Calculated properties

Formula  Symmetry  Theory  Highest longitudinal-optic (LO) polar mode frequency [cm^-1]
CaGeS2  Pmc21  r2SCAN meta-GGA  370
lanthanum iridium oxide La6IrO12  R-3  r2SCAN and HSE06  639
Sr2Bi2O2Te3  C2/m  r2SCAN and r2SCAN+rVV10  533
Sr4Nb2O9  P63/m  r2SCAN meta-GGA  789
La2ScVO6  P21/c  r2SCAN+U and HSE06  689
SrMnAsF  P4/nmm  r2SCAN and HSE06  371
Cu3TaTe3S  R3m  r2SCAN and r2SCAN+rVV10  403
lithium barium rhenium nitride LiBa2ReN4  P21/m  r2SCAN meta-GGA  979